crystal, symmetry, method, bulk modulus [GPa]
MoRuCoAl, No. 47, DFT-PBEsol, 238